trigonal Au$_2$Lu$_2$MgSe$_5$ in No. 156 | HSEsol | static k value 9.1
tetragonal CSi$_2$ in No. 96 | r²SCANh | static k value 16.8
columbite-type NiV2O6 in Pbcn | r²SCAN+U, with HSE06's ε∞ | static k value 24.3
trigonal BaNNbO$_2$ in No. 144 | r²SCANh | static k value 37.2